| Crystal | Symmetry | System | Functional | Remark | Result |
|---|---|---|---|---|---|
| Ni2Al3 | P-3m1 | free-standing 0.46 nm diameter [2-1-10] nanowire, 5 atoms per repeat, as Al3Ni2 | r2SCAN | not checked against measurements | energy per atom relative to the bulk crystal at 0 K 1.570 eV/atom; energy relative to bulk, normalised to the nominal surface area (T = 0 K) 2.16 J m-2 |
| a single Cl adatom on Al(100) | - | - | transition-state theory on RPBE with r2SCAN+rVV10's prefactor | the same calculation in r2SCAN+rVV10 missed its lab check on barriers; only a scale, as the barrier is under 3 kT | surface-diffusion hop rate per path, lowest-barrier direction, 25 °C 8.3e+11 s⁻¹; surface-diffusion hop rate per path, lowest-barrier direction, 100 °C 1.1e+12 s⁻¹; surface-diffusion hop rate per path, lowest-barrier direction, 250 °C 1.4e+12 s⁻¹; surface-diffusion hop rate per path, lowest-barrier direction, 400 °C 1.6e+12 s⁻¹ |